When TaWSe3S (space group Pm) (under biaxial strain of +0.75% in the (001) plane) is calculated with LDA (VWN), the computed band gap is 0.00 eV.